Computed values

According to r2SCAN ΔSCF on r2SCAN+rVV10 geometries, a surface In atom (bonded to 3 O, and to C of the adsorbate; 0.6 Å below the adsorbate-free surface's top heavy atom) beside reacted InEt3 (split into C4H10In (on O) and C2H5 (on In)) on bare a-InGaZnO4 (0.86 nm⁻² coverage) (remark: its lab check passed, but had no case like this; one small patch, and a learned potential made the glass; its calibration, in a metal, may not carry over; other products may be lower) has an In 3d5/2 core ionization energy (relative to the vacuum level of the surface with no adsorbate, calibrated using one experimental peak) of 450.36 eV.